According to DFT-LDA, Mg2ScN [No. 166] (using the Mg2InN cell parameters) has an elastic constant C44 of 22.78 GPa, a Poisson's ratio (Hill average) of 0.318, a longitudinal speed of sound in a polycrystal of 6.575 km/s, a transverse speed of sound in a polycrystal of 3.400 km/s and an elastic Debye temperature of 445.8 K. According to SevenNet-l3i5 (machine-learned potential), CuZnO2 [I41/amd] has a shear modulus (Hill average) of 39.52 GPa, a Young's modulus (Hill average) of 110.1 GPa, an elastic constant C11 of 221.3 GPa, an elastic constant C12 of 146.5 GPa, an elastic constant C13 of 163.4 GPa and an elastic constant C33 of 173.0 GPa. According to PET-OMat-S (machine-learned potential), Zr4CrN5 [R-3m] has an energy of formation of -1.53 eV per atom. At the AM05 level, Sc4AsSe3 [No. 139] shows a density of states within about 0.2 eV of the Fermi level of 0.489 states/eV per atom. According to r²SCAN, Zr5N4 [No. 87] has a volume of 13.5 Å³ per atom. At the GW (G0W0 from HSE06) level, CH3SiNO [No. 62] (external pressure of 2 GPa) shows a theoretical band gap of 9.03 eV. At the MS2 level, NbNi2Pt3Al2 [No. 156] (remark: doubtful: it includes the strain energy of another functional's geometry) shows an energy of formation of -0.58 eV per atom. According to GGA-PBEsol, Ge2ZrSnO6 [Pm] has a theoretical band gap of 2.26 eV. According to r²SCAN, Zr3PtPdNiSi3 [No. 189] has an energy of formation of -0.85 eV per atom. According to v2-sregTM, SrN [No. 12] (shear strain of +6.75% between the [100] and [010] directions) has a density of states within about 0.2 eV of the Fermi level of 0.514 states/eV per atom. At the SCAN+rVV10 level, XeC2O4F2 [No. 12] (remark: doubtful) shows a hole mass (harmonic mean over directions) of 3.735 m_e. At the r²SCAN level, BaCeMn2O6 [No. 123] shows an energy of formation of -2.80 eV per atom. At the r²SCAN level, Ca3Zn2Ga [No. 164] shows a lattice constant a of 5.161 Å, a lattice constant c of 12.68 Å, a density of 3.640 g/cm³, a mean distance to the nearest neighbour of 3.147 Å, a shortest distance from Ca to its first shell of neighbours of 3.129 Å and a longest distance from Ca to its first shell of neighbours of 3.205 Å. According to DFT-LDA, PdCu2Li2 [No. 166] has an energy of formation of -0.18 eV per atom. According to HSE, Fe2Co3Pt2Ni [No. 119] has a density of states within about 0.2 eV of the Fermi level of 0.422 states/eV per atom, a spin polarisation near the Fermi level of -58.39 % and a largest spin moment on one atom of 3.384 μB. At the GGA-PBEsol level, RuCoSi [No. 129] shows a density of states within about 0.2 eV of the Fermi level of 1.264 states/eV per atom, a spin polarisation near the Fermi level of -2.50 % and a largest spin moment on one atom of 0.274 μB. According to PET-MAD-S 1.6 (machine-learned potential), Al8Ge [I4/mmm] has a shear modulus (Hill average) of 24.64 GPa, a Young's modulus (Hill average) of 67.14 GPa, an elastic constant C11 of 116.8 GPa, an elastic constant C12 of 59.73 GPa, an elastic constant C13 of 68.39 GPa and an elastic constant C33 of 105.5 GPa. At the HSE level, Hf3NiO [Cmcm] shows an energy of formation of -1.29 eV per atom. At the GGA-PBEsol level, In3PAsSb [No. 6] ([100] axis strained uniaxially by -3.6%) shows a volume of 28.8 Å³ per atom. At the GGA-PBEsol level, Tl2AgSb [Amm2] (at 0.5 GPa) shows a volume of 27.2 Å³ per atom. According to rVV10, C4H16Cl6N2Pt [No. 71] (external pressure of 4 GPa) has a volume of 10.7 Å³ per atom. According to GGA-PBEsol, Ir4Ni3Ga [No. 139] has a volume of 12.7 Å³ per atom. According to Hartree-Fock, Al6N2P3As [P3m1] (-1% biaxial strain in the (0001) plane) has a theoretical smallest direct gap of 5.903 eV. At the GGA-PBEsol level, IrO2 [P42/mnm] shows an energy of formation of -0.89 eV per atom. When it is measured, the formation enthalpy is -242.7 kJ/mol (298.15 K).